Computed values

Within r²SCAN+rVV10, Bi2Cd3OF10 [Pm] is found to have a net magnetic moment of 0.0 μB/atom.